Simulation summary

Within r2SCAN shifted to the HSE06 gap, ZnSnP2O7 (space group P-1) is found to have a refractive index at long wavelengths of 1.74, an electronic permittivity of 3.02, a refractive index at 589 nm of 1.77, a birefringence at long wavelengths of 0.048, a birefringence at 589 nm of 0.053 and a Abbe number of 37.
the strontium rhodium protactinium oxide Sr₂RhPaO₆ (space group Fm3̄m) was studied in r2SCAN shifted to the HSE06 gap, where its refractive index at long wavelengths equals 2.14, its electronic permittivity equals 4.60, its refractive index at 589 nm equals 2.20, its Abbe number equals 27, its onset of direct absorption at 1 per μm equals 4.25 eV and its calculated onset above band gap equals 0.32 eV.
Within r2SCAN+rVV10 shifted to the HSE06 gap, C₁₈H₂₈F₆O₆Zn (space group P1̄) is found to have a refractive index at long wavelengths of 1.58, an electronic permittivity of 2.49, a refractive index at 589 nm of 1.60, a birefringence at long wavelengths of 0.173, a birefringence at 589 nm of 0.207 and a Abbe number of 32.
Within r2SCAN+rVV10 shifted to the HSE06 gap, the barium neptunium selenide Ba₂Np₃Se₈ (space group C2/m) is found to have a refractive index at long wavelengths of 2.42, an electronic permittivity of 5.88, a refractive index at 589 nm of 2.84, a birefringence at long wavelengths of 0.200, a birefringence at 589 nm of 0.478 and an onset of direct absorption at 1 per μm of 1.99 eV.
Kurrol's salt (NaPO3) (space group P21/c) was studied in r2SCAN shifted to the HSE06 gap, where its refractive index at long wavelengths equals 1.52, its electronic permittivity equals 2.31, its refractive index at 589 nm equals 1.53, its birefringence at long wavelengths equals 0.004, its birefringence at 589 nm equals 0.005 and its Abbe number equals 81. Experimentally, NaPO3 (amorphous) has a refractive index of 1.48 (at 546.1 nm).
Within r2SCAN shifted to the HSE06 gap, the calcium vanadium oxide Ca₅V₃O₁₃ (space group P6₃/m) is found to have a refractive index at long wavelengths of 1.88, an electronic permittivity of 3.52, a refractive index at 589 nm of 1.92, a birefringence at long wavelengths of 0.022, a birefringence at 589 nm of 0.027 and a Abbe number of 32.
Rb₅AtCl₄ (space group C2/m) was studied in r2SCAN shifted to the HSE06 gap + spin-orbit coupling, where its refractive index at long wavelengths equals 1.62, its electronic permittivity equals 2.63, its refractive index at 589 nm equals 1.65, its birefringence at long wavelengths equals 0.006, its birefringence at 589 nm equals 0.008 and its Abbe number equals 31.
Within r2SCAN+U shifted to the HSE06 gap, CrPO4 (space group Imma) is found to have a refractive index at long wavelengths of 1.77, an electronic permittivity of 3.12, a refractive index at 589 nm of 1.79, a birefringence at long wavelengths of 0.071, a birefringence at 589 nm of 0.074 and a Abbe number of 39.
the cesium bismuth iron chloride CsBiFeCl₆ (space group C2) was studied in r2SCAN+U+rVV10 shifted to the HSE06 gap, where its refractive index at long wavelengths equals 1.79, its electronic permittivity equals 3.21, its refractive index at 589 nm equals 1.84, its birefringence at long wavelengths equals 0.039, its birefringence at 589 nm equals 0.046 and its Abbe number equals 24.
Within r2SCAN shifted to the HSE06 gap, the samarium ytterbium sulfide SmYbS₃ (space group Cmcm) is found to have a refractive index at long wavelengths of 2.88, an electronic permittivity of 8.30, a refractive index at 589 nm of 2.24, a birefringence at long wavelengths of 0.135, a birefringence at 589 nm of 1.167 and an onset of direct absorption at 1 per μm of 1.76 eV.
Within r2SCAN+rVV10 shifted to the HSE06 gap, BaAg₂GeSe₂S₂ (space group Fmm2) is found to have a refractive index at long wavelengths of 2.53, an electronic permittivity of 6.42, a refractive index at 589 nm of 2.75, a birefringence at long wavelengths of 0.226, a birefringence at 589 nm of 0.294 and an onset of direct absorption at 1 per μm of 2.50 eV.
SbTeAt (space group C2/m) was studied in r2SCAN shifted to the HSE06 gap + spin-orbit coupling, where its refractive index at long wavelengths equals 4.30, its electronic permittivity equals 18.5, its refractive index at 589 nm equals 4.27, its birefringence at long wavelengths equals 1.344, its birefringence at 589 nm equals 1.074 and its onset of direct absorption at 1 per μm equals 0.54 eV.
Within r2SCAN shifted to the HSE06 gap, the lithium bismuth niobium oxide LiBi₄Nb₃O₁₄ (space group C2/c) is found to have a refractive index at long wavelengths of 2.33, an electronic permittivity of 5.45, a refractive index at 589 nm of 2.43, a birefringence at long wavelengths of 0.040, a birefringence at 589 nm of 0.050 and a Abbe number of 20.
the rubidium holmium thorium telluride Rb₃Ho₃ThTe₈ (space group R3̄m) was studied in r2SCAN+rVV10 shifted to the HSE06 gap, where its refractive index at long wavelengths equals 2.50, its electronic permittivity equals 6.24, its refractive index at 589 nm equals 2.85, its birefringence at long wavelengths equals 0.211, its birefringence at 589 nm equals 0.410 and its onset of direct absorption at 1 per μm equals 2.57 eV.
Within r2SCAN shifted to the HSE06 gap, the rubidium potassium magnesium fluoride RbK₂Mg₂F₇ (space group I4/mmm) is found to have a refractive index at long wavelengths of 1.42, an electronic permittivity of 2.01, a refractive index at 589 nm of 1.42, a birefringence at long wavelengths of 0.000, a birefringence at 589 nm of 0.000 and a Abbe number of 120.
Within r2SCAN+U+rVV10 shifted to the HSE06 gap, V₂ICl₅ (space group P1) is found to have a refractive index at long wavelengths of 2.03, an electronic permittivity of 4.12, a refractive index at 589 nm of 2.17, a birefringence at long wavelengths of 0.234, a birefringence at 589 nm of 0.349 and an onset of direct absorption at 1 per μm of 2.47 eV.
Within r2SCAN+U shifted to the HSE06 gap, SrCa₇Mn₅Ti₃O₂₂ (space group P1) is found to have a refractive index at long wavelengths of 2.26, an electronic permittivity of 5.10, a refractive index at 589 nm of 2.49, a birefringence at long wavelengths of 0.054, a birefringence at 589 nm of 0.216 and an onset of direct absorption at 1 per μm of 1.85 eV.
NaAg(CO₃)₂ (space group R3̄) was studied in r2SCAN shifted to the HSE06 gap, where its refractive index at long wavelengths equals 2.78, its electronic permittivity equals 7.75, its refractive index at 589 nm equals 1.88, its birefringence at long wavelengths equals 1.014, its birefringence at 589 nm equals 1.021 and its onset of direct absorption at 1 per μm equals 1.34 eV.
Rb2GdTmO4 (space group P-3m1) was studied in r2SCAN shifted to the HSE06 gap, where its refractive index at long wavelengths equals 1.84, its electronic permittivity equals 3.40, its refractive index at 589 nm equals 1.87, its birefringence at long wavelengths equals 0.061, its birefringence at 589 nm equals 0.064 and its Abbe number equals 42.
Si₃H (space group R3̄m) was studied in r2SCAN+rVV10 shifted to the HSE06 gap, where its refractive index at long wavelengths equals 2.90, its electronic permittivity equals 8.41, its refractive index at 589 nm equals 3.19, its birefringence at long wavelengths equals 0.319, its birefringence at 589 nm equals 0.453 and its onset of direct absorption at 1 per μm equals 3.22 eV.
Within r2SCAN+rVV10 shifted to the HSE06 gap, UBr3Cl (space group C2/m) is found to have a refractive index at long wavelengths of 1.94, an electronic permittivity of 3.76, a refractive index at 589 nm of 2.01, a birefringence at long wavelengths of 0.105, a birefringence at 589 nm of 0.127 and an onset of direct absorption at 1 per μm of 2.82 eV.
Within r2SCAN+rVV10 shifted to the HSE06 gap, Ba₂CaPo₃ (space group P3̄m1) is found to have a refractive index at long wavelengths of 2.57, an electronic permittivity of 6.60, a refractive index at 589 nm of 2.94, a birefringence at long wavelengths of 0.015, a birefringence at 589 nm of 0.042 and an onset of direct absorption at 1 per μm of 2.44 eV.
Within r2SCAN+U shifted to the HSE06 gap, the rubidium cerium fluoride Rb₃CeF₆ (space group Fm3̄m) is found to have a refractive index at long wavelengths of 1.41, an electronic permittivity of 1.98, a refractive index at 589 nm of 1.42, a Abbe number of 75, an onset of direct absorption at 1 per μm of 5.33 eV and a calculated onset above band gap of 2.56 eV.
the bismuth magnesium fluoride BiMgF₅ (space group Immm) was studied in r2SCAN shifted to the HSE06 gap, where its refractive index at long wavelengths equals 1.57, its electronic permittivity equals 2.47, its refractive index at 589 nm equals 1.59, its birefringence at long wavelengths equals 0.034, its birefringence at 589 nm equals 0.031 and its Abbe number equals 42.